Q: What does LDA give for PbGe5 in Imm2 (remark: without LO-TO splitting)?
A: The highest phonon wavenumber at q = 0 (without LO–TO splitting) is 280 cm^-1.